DFT results

single Hf_Si substitutional defect in the first atomic layer of C54-TiSi2(131) with mixed Si/Ti termination, axes chosen so that a < b < c
functional: rev-vdW-DF2
Δz of Hf from the topmost clean-surface atoms (positive outward): 0.18 Å
deviation of the hafnium atom from the regular lattice position: 0.20 Å
shortest d(Hf–Ti): 2.63 Å
shortest d(Hf–Si): 2.67 Å
Hf Bader charge: 0.53 e
maximum host-atom displacement Δr_max: 0.17 Å